Relaxed structures from a DFT study of HCO adsorbed on Ir(211) precovered with 1.6 (EtCp) per nm²

They can include metastable forms and reference structures, such as a clean host or a free molecule. Learned potentials proposed many of the starting structures, and made any amorphous part.

A slab (C22H28Ir120O), relaxed in rev-vdW-DF2 with the first 60 atoms held:
171
Lattice="13.643 0 0 -2.7286 13.3674 0 0 0 27.5" pbc="T T F"
Ir 6.822 0 6
Ir -0.273 1.337 6
Ir 6.276 2.674 6
Ir -0.819 4.01 6
Ir 5.73 5.347 6
Ir -1.364 6.684 6
Ir 5.184 8.02 6
Ir -1.91 9.357 6
Ir 4.639 10.694 6
Ir -2.456 12.031 6
Ir 2.183 0.446 6.788
Ir 8.732 1.782 6.788
Ir 1.637 3.119 6.788
Ir 8.186 4.456 6.788
Ir 1.091 5.792 6.788
Ir 7.64 7.129 6.788
Ir 0.546 8.466 6.788
Ir 7.094 9.803 6.788
Ir 0 11.139 6.788
Ir 6.549 12.476 6.788
Ir 11.187 0.891 7.575
Ir 4.093 2.228 7.575
Ir 10.642 3.565 7.575
Ir 3.547 4.901 7.575
Ir 10.096 6.238 7.575
Ir 3.002 7.575 7.575
Ir 9.55 8.912 7.575
Ir 2.456 10.248 7.575
Ir 9.004 11.585 7.575
Ir 1.91 12.922 7.575
Ir 0 0 8.363
Ir 6.549 1.337 8.363
Ir -0.546 2.674 8.363
Ir 6.003 4.01 8.363
Ir -1.091 5.347 8.363
Ir 5.457 6.684 8.363
Ir -1.637 8.02 8.363
Ir 4.912 9.357 8.363
Ir -2.183 10.694 8.363
Ir 4.366 12.031 8.363
Ir 9.004 0.446 9.151
Ir 1.91 1.782 9.151
Ir 8.459 3.119 9.151
Ir 1.364 4.456 9.151
Ir 7.913 5.792 9.151
Ir 0.819 7.129 9.151
Ir 7.367 8.466 9.151
Ir 0.273 9.803 9.151
Ir 6.822 11.139 9.151
Ir -0.273 12.476 9.151
Ir 4.366 0.891 9.938
Ir 10.914 2.228 9.938
Ir 3.82 3.565 9.938
Ir 10.369 4.901 9.938
Ir 3.274 6.238 9.938
Ir 9.823 7.575 9.938
Ir 2.729 8.912 9.938
Ir 9.277 10.248 9.938
Ir 2.183 11.585 9.938
Ir 8.732 12.922 9.938
Ir 6.791 0.004 10.711
Ir 13.344 1.338 10.723
Ir 6.25 2.668 10.719
Ir 12.807 4.006 10.72
Ir 5.703 5.349 10.731
Ir 12.253 6.678 10.724
Ir 5.166 8.011 10.724
Ir 11.705 9.351 10.725
Ir 4.613 10.68 10.724
Ir 11.159 12.024 10.719
Ir -0.02 11.131 11.445
Ir 2.149 0.445 11.454
Ir 8.704 1.777 11.451
Ir 1.611 3.128 11.479
Ir 8.16 4.457 11.455
Ir 1.071 5.779 11.482
Ir 7.623 7.135 11.477
Ir 0.53 8.454 11.453
Ir 7.072 9.787 11.484
Ir 6.514 12.462 11.462
Ir 11.191 0.886 12.249
Ir 4.096 2.246 12.275
Ir 10.649 3.574 12.262
Ir 3.547 4.909 12.287
Ir 10.107 6.234 12.321
Ir 3.014 7.578 12.331
Ir 9.551 8.902 12.286
Ir 2.465 10.248 12.298
Ir 9.014 11.571 12.283
Ir 1.911 12.904 12.277
Ir 13.078 2.669 13.128
Ir 6 4.012 13.123
Ir -1.089 5.352 13.123
Ir 5.473 6.682 13.144
Ir -1.633 8.026 13.131
Ir 4.914 9.349 13.105
Ir -2.181 10.694 13.131
Ir 4.354 12.043 13.09
Ir 10.902 13.357 13.137
Ir 6.546 1.34 13.151
Ir 0.217 9.802 13.746
Ir 8.969 0.442 13.773
Ir 1.873 1.743 13.756
Ir 8.421 3.102 13.772
Ir 7.894 5.757 13.761
Ir 0.787 7.151 13.765
Ir 6.785 11.172 13.779
Ir -0.306 12.474 13.768
Ir 1.306 4.435 13.904
Ir 7.312 8.472 13.921
Ir 4.261 0.868 14.486
Ir 10.298 4.866 14.539
Ir 8.63 12.945 14.499
Ir 10.828 2.209 14.585
Ir 3.736 3.5 14.556
Ir 3.189 6.224 14.568
Ir 9.747 7.535 14.558
Ir 2.666 8.933 14.59
Ir 9.206 10.279 14.557
Ir 2.086 11.615 14.603
H 5.678 11.088 15.825
C 1.488 4.446 16.08
C 7.541 8.532 16.101
H 6.623 3.943 16.185
H -0.997 7.6 16.217
C 10.875 2.975 16.358
C 2.579 3.458 16.373
C 2.12 5.773 16.378
C 8.595 7.505 16.379
C 8.231 9.837 16.402
H 7.646 0.028 16.459
H 0.485 4.247 16.478
O 10.606 4.217 16.535
H 6.537 8.364 16.514
C 1.896 9.405 16.549
C 1.441 10.825 16.546
C 3.344 9.43 16.61
C 9.628 9.595 16.644
H 2.354 2.446 16.716
C 3.816 4.139 16.681
C 3.522 5.591 16.657
H 8.345 6.495 16.712
H 1.524 6.608 16.743
C 9.86 8.134 16.682
C 3.767 10.819 16.677
C 2.607 11.661 16.719
H 7.704 10.7 16.803
H 0.432 11.119 16.831
C 5.164 11.266 16.819
H 1.273 8.617 16.969
H 3.978 8.623 16.979
H 10.299 10.302 17.135
H 2.615 12.686 17.085
C 6.315 4.158 17.22
H 4.148 6.307 17.195
C -1.29 7.952 17.219
H -1.191 9.05 17.223
C 5.359 12.724 17.213
H 11.151 2.42 17.28
H 6.314 5.253 17.346
H 6.431 12.968 17.27
H 4.96 2.471 17.357
C 4.936 3.563 17.508
H 10.846 6.42 17.487
C 10.927 7.515 17.545
H 5.679 10.579 17.515
H 7.073 3.74 17.9
H -0.589 7.542 17.963
H 4.902 12.944 18.191
H 4.68 3.732 18.573
H 10.693 7.796 18.592

A slab (C22H28Ir120O), relaxed in rev-vdW-DF2 with the first 60 atoms held:
171
Lattice="13.643 0 0 -2.7286 13.3674 0 0 0 27.5" pbc="T T F"
Ir 6.822 0 6
Ir -0.273 1.337 6
Ir 6.276 2.674 6
Ir -0.819 4.01 6
Ir 5.73 5.347 6
Ir -1.364 6.684 6
Ir 5.184 8.02 6
Ir -1.91 9.357 6
Ir 4.639 10.694 6
Ir -2.456 12.031 6
Ir 2.183 0.446 6.788
Ir 8.732 1.782 6.788
Ir 1.637 3.119 6.788
Ir 8.186 4.456 6.788
Ir 1.091 5.792 6.788
Ir 7.64 7.129 6.788
Ir 0.546 8.466 6.788
Ir 7.094 9.803 6.788
Ir 0 11.139 6.788
Ir 6.549 12.476 6.788
Ir 11.187 0.891 7.575
Ir 4.093 2.228 7.575
Ir 10.642 3.565 7.575
Ir 3.547 4.901 7.575
Ir 10.096 6.238 7.575
Ir 3.002 7.575 7.575
Ir 9.55 8.912 7.575
Ir 2.456 10.248 7.575
Ir 9.004 11.585 7.575
Ir 1.91 12.922 7.575
Ir 0 0 8.363
Ir 6.549 1.337 8.363
Ir -0.546 2.674 8.363
Ir 6.003 4.01 8.363
Ir -1.091 5.347 8.363
Ir 5.457 6.684 8.363
Ir -1.637 8.02 8.363
Ir 4.912 9.357 8.363
Ir -2.183 10.694 8.363
Ir 4.366 12.031 8.363
Ir 9.004 0.446 9.151
Ir 1.91 1.782 9.151
Ir 8.459 3.119 9.151
Ir 1.364 4.456 9.151
Ir 7.913 5.792 9.151
Ir 0.819 7.129 9.151
Ir 7.367 8.466 9.151
Ir 0.273 9.803 9.151
Ir 6.822 11.139 9.151
Ir -0.273 12.476 9.151
Ir 4.366 0.891 9.938
Ir 10.914 2.228 9.938
Ir 3.82 3.565 9.938
Ir 10.369 4.901 9.938
Ir 3.274 6.238 9.938
Ir 9.823 7.575 9.938
Ir 2.729 8.912 9.938
Ir 9.277 10.248 9.938
Ir 2.183 11.585 9.938
Ir 8.732 12.922 9.938
Ir 6.791 0.003 10.711
Ir 13.344 1.338 10.723
Ir 6.25 2.668 10.719
Ir 12.807 4.006 10.72
Ir 5.702 5.349 10.731
Ir 12.254 6.678 10.723
Ir 5.166 8.011 10.725
Ir 11.705 9.351 10.724
Ir 4.613 10.679 10.726
Ir 11.16 12.025 10.718
Ir -0.019 11.13 11.445
Ir 2.149 0.445 11.454
Ir 8.704 1.776 11.451
Ir 1.611 3.128 11.479
Ir 8.159 4.457 11.456
Ir 1.071 5.779 11.482
Ir 7.622 7.136 11.478
Ir 0.531 8.454 11.453
Ir 7.071 9.785 11.487
Ir 6.514 12.462 11.462
Ir 11.19 0.887 12.249
Ir 4.097 2.246 12.275
Ir 10.648 3.574 12.261
Ir 3.547 4.91 12.287
Ir 10.107 6.232 12.315
Ir 3.013 7.578 12.332
Ir 9.549 8.904 12.28
Ir 2.466 10.247 12.3
Ir 9.011 11.573 12.28
Ir 1.911 12.904 12.277
Ir 13.078 2.669 13.128
Ir 6.001 4.012 13.123
Ir -1.091 5.352 13.123
Ir 5.475 6.684 13.147
Ir -1.631 8.026 13.132
Ir 4.916 9.346 13.11
Ir -2.182 10.696 13.127
Ir 4.354 12.042 13.093
Ir 10.902 13.357 13.136
Ir 6.545 1.34 13.151
Ir 0.214 9.8 13.746
Ir 8.969 0.441 13.775
Ir 1.873 1.743 13.756
Ir 8.42 3.102 13.772
Ir 7.894 5.76 13.763
Ir 0.784 7.15 13.765
Ir 6.784 11.17 13.781
Ir -0.307 12.475 13.767
Ir 1.306 4.434 13.905
Ir 7.318 8.462 13.945
Ir 4.26 0.868 14.486
Ir 10.297 4.866 14.534
Ir 9.765 7.541 14.54
Ir 9.209 10.283 14.548
Ir 8.629 12.946 14.498
Ir 10.826 2.211 14.587
Ir 3.737 3.5 14.555
Ir 3.188 6.223 14.568
Ir 2.655 8.929 14.595
Ir 2.085 11.614 14.601
H 5.662 11.019 15.827
C 1.491 4.445 16.082
C 7.627 8.509 16.141
H 6.626 3.913 16.17
C 10.868 2.983 16.359
C 2.583 3.457 16.374
C 2.123 5.772 16.379
C 8.724 7.517 16.407
C 8.276 9.838 16.416
H 0.488 4.245 16.48
O 10.599 4.226 16.534
C 1.85 9.406 16.544
C 1.427 10.836 16.541
H 4.947 13.331 16.494
C 9.981 8.202 16.633
H 6.636 8.309 16.57
C 3.298 9.397 16.628
C 9.688 9.65 16.617
H 2.358 2.445 16.717
C 3.82 4.138 16.681
C 3.526 5.591 16.656
H 1.527 6.607 16.747
C 3.752 10.776 16.691
C 2.612 11.645 16.718
H 8.518 6.508 16.771
H 7.726 10.687 16.816
H 0.424 11.151 16.825
C 5.159 11.193 16.828
H -1.551 8.116 16.926
H 1.198 8.629 16.946
H 3.909 8.577 17.007
H 11.268 6.566 17.14
H 10.35 10.381 17.085
H 2.641 12.67 17.081
C 6.324 4.145 17.203
H 4.153 6.305 17.194
C 5.384 12.643 17.237
H 11.14 2.429 17.282
H 6.332 5.242 17.311
C 11.185 7.644 17.345
H 6.459 12.869 17.286
H 4.958 2.47 17.368
C 4.942 3.565 17.506
H 5.668 10.489 17.511
H 7.081 3.733 17.887
H 4.939 12.859 18.221
H 4.694 3.747 18.571
C 11.116 7.884 18.861
H 11.066 8.957 19.1
H 10.227 7.4 19.292
H 12.004 7.467 19.359

A slab (C22H28Ir120O), relaxed in rev-vdW-DF2 with the first 60 atoms held:
171
Lattice="13.643 0 0 -2.7286 13.3674 0 0 0 27.5" pbc="T T F"
Ir 6.822 0 6
Ir -0.273 1.337 6
Ir 6.276 2.674 6
Ir -0.819 4.01 6
Ir 5.73 5.347 6
Ir -1.364 6.684 6
Ir 5.184 8.02 6
Ir -1.91 9.357 6
Ir 4.639 10.694 6
Ir -2.456 12.031 6
Ir 2.183 0.446 6.788
Ir 8.732 1.782 6.788
Ir 1.637 3.119 6.788
Ir 8.186 4.456 6.788
Ir 1.091 5.792 6.788
Ir 7.64 7.129 6.788
Ir 0.546 8.466 6.788
Ir 7.094 9.803 6.788
Ir 0 11.139 6.788
Ir 6.549 12.476 6.788
Ir 11.187 0.891 7.575
Ir 4.093 2.228 7.575
Ir 10.642 3.565 7.575
Ir 3.547 4.901 7.575
Ir 10.096 6.238 7.575
Ir 3.002 7.575 7.575
Ir 9.55 8.912 7.575
Ir 2.456 10.248 7.575
Ir 9.004 11.585 7.575
Ir 1.91 12.922 7.575
Ir 0 0 8.363
Ir 6.549 1.337 8.363
Ir -0.546 2.674 8.363
Ir 6.003 4.01 8.363
Ir -1.091 5.347 8.363
Ir 5.457 6.684 8.363
Ir -1.637 8.02 8.363
Ir 4.912 9.357 8.363
Ir -2.183 10.694 8.363
Ir 4.366 12.031 8.363
Ir 9.004 0.446 9.151
Ir 1.91 1.782 9.151
Ir 8.459 3.119 9.151
Ir 1.364 4.456 9.151
Ir 7.913 5.792 9.151
Ir 0.819 7.129 9.151
Ir 7.367 8.466 9.151
Ir 0.273 9.803 9.151
Ir 6.822 11.139 9.151
Ir -0.273 12.476 9.151
Ir 4.366 0.891 9.938
Ir 10.914 2.228 9.938
Ir 3.82 3.565 9.938
Ir 10.369 4.901 9.938
Ir 3.274 6.238 9.938
Ir 9.823 7.575 9.938
Ir 2.729 8.912 9.938
Ir 9.277 10.248 9.938
Ir 2.183 11.585 9.938
Ir 8.732 12.922 9.938
Ir 13.341 1.337 10.723
Ir 6.256 2.669 10.729
Ir 12.796 4.003 10.731
Ir 5.712 5.343 10.719
Ir 12.251 6.681 10.732
Ir 5.155 8.013 10.72
Ir 11.717 9.353 10.72
Ir 4.61 10.694 10.727
Ir 11.168 12.02 10.717
Ir 4.072 13.364 10.722
Ir 7.068 9.797 11.446
Ir 2.159 0.436 11.453
Ir 8.706 1.778 11.483
Ir 1.615 3.113 11.45
Ir 8.166 4.453 11.485
Ir 1.062 5.792 11.457
Ir 7.616 7.107 11.472
Ir 0.527 8.47 11.475
Ir -0.025 11.125 11.478
Ir 6.525 12.488 11.467
Ir 11.184 0.9 12.282
Ir 4.099 2.226 12.254
Ir 10.648 3.566 12.338
Ir 3.55 4.91 12.263
Ir 10.099 6.229 12.288
Ir 3.006 7.575 12.321
Ir 9.567 8.9 12.264
Ir 2.455 10.243 12.287
Ir 9.016 11.602 12.263
Ir 1.923 12.91 12.287
Ir 0 0.009 13.116
Ir 6.537 1.324 13.143
Ir -0.54 2.674 13.149
Ir 5.979 4.01 13.13
Ir 12.546 5.343 13.138
Ir 5.449 6.686 13.117
Ir -1.623 8.015 13.133
Ir 4.905 9.36 13.122
Ir 11.458 10.693 13.135
Ir 4.364 12.026 13.126
Ir 7.323 8.491 13.745
Ir 6.792 11.102 13.743
Ir 1.877 1.776 13.775
Ir 8.407 3.108 13.763
Ir 1.329 4.439 13.774
Ir 0.797 7.095 13.761
Ir -0.31 12.512 13.761
Ir 8.945 0.413 13.908
Ir 7.842 5.805 13.901
Ir 0.214 9.796 13.9
Ir 4.26 0.912 14.503
Ir 3.201 6.208 14.54
Ir 9.734 7.617 14.541
Ir 9.188 10.23 14.473
Ir 8.666 12.846 14.535
Ir 10.827 2.198 14.58
Ir 3.734 3.55 14.591
Ir 10.258 4.893 14.59
Ir 2.647 8.881 14.563
Ir 2.087 11.613 14.564
C 9.179 0.345 16.085
C 7.991 5.968 16.071
C 0.395 9.829 16.078
H -0.537 5.22 16.222
H 5.529 9.342 16.207
H -2.054 12.976 16.16
C 9.84 1.652 16.398
C 3.785 4.325 16.361
C 9.082 4.997 16.392
C 8.615 7.302 16.35
C 1.497 8.856 16.38
C 1.007 11.167 16.376
C 7.525 12.705 16.353
H 8.175 0.159 16.49
O 3.519 5.569 16.534
H 6.986 5.772 16.469
H -0.61 9.62 16.469
C 11.244 1.442 16.645
C 10.016 7.133 16.648
C 10.312 5.684 16.705
H 1.293 7.842 16.732
H 8.021 8.161 16.664
C 2.72 9.557 16.693
C 2.408 11.004 16.663
H 7.294 11.684 16.664
H 0.405 12.008 16.722
C 8.779 13.355 16.662
H 8.821 4.03 16.812
H 9.265 2.452 16.852
H -0.778 6.723 17.134
H 0.42 0.999 17.227
H 11.904 2.143 17.159
C -0.826 5.624 17.204
H 10.633 7.869 17.165
C 5.215 9.59 17.234
H 3.02 11.738 17.19
C -2.359 13.267 17.177
H 4.06 3.772 17.284
H 5.21 10.688 17.321
H 3.862 7.904 17.424
H 9.853 11.649 17.355
C 3.838 8.998 17.534
C 9.882 12.745 17.486
H 11.368 4.061 17.605
C 11.412 5.159 17.588
H -0.085 5.297 17.949
H 5.966 9.199 17.938
H -1.629 12.863 17.895
H 11.185 5.497 18.62
H 3.579 9.204 18.592
H 9.642 12.942 18.55
